Calculated properties

formula & space group & system & functional & result \\
\hline
As2CoRhS2 & P21 & - & LDA & volume 14.6 Å³ per atom \\
AgGaSe3Zn(010) & Cm & 10.0 Å film & r²SCAN & computed smallest direct gap 1.766 eV \\
ordered Cd0.75Hg0.25S(110) & Pmn21 & 10.8 Å film & HSE06 & ionization energy 6.49 eV \\
Ti5In2Bi & I4/mmm & (100) surface, 8.4 Å film & HISS & density of states within about 0.2 eV of the Fermi level 0.523 states/eV per atom \\
CuTa3 & Pm-3n & v_Cu (q = 0) center, 32-atom cell, Ta-rich & r²SCAN+SOC & formation energy 3.52 eV \\
trigonal Na3InCl6 & P-31c & (0001) surface, 6.2 Å film & LDA & ionization energy 6.95 eV \\
C2N3Nb4V & Amm2 & Va_N (q = 0) center (site 3 of 3), 50-atom cell & r²SCAN & density of states within about 0.4 eV of the Fermi level 0.475 states/eV per atom \\
ZrPdHg2 & P4/mmm & - & HSE06 & computed band gap 0.00 eV \\